rev-vdW-DF2 predicts that the band of the Si-O stretch of OH bonded to Si (mixed with the motion of the slab's own bonds; bend of OH bonded to Si; the higher in wavenumber of 2 such; 2 modes per cell) at the reacting site after the step O-H* + SiMe3(OEt) → O-SiMe2(OEt)* + CH4 on low-cristobalite SiO<sub>2</sub>(101) (single-silanol coverage: 4.9 nm⁻²) (A<sub>cell</sub> = 1.6 nm²) (remark: not checked against measurements; the product may have lower forms) has an integrated IR absorption intensity per cell, polarised along the surface normal of 6.0 km/mol.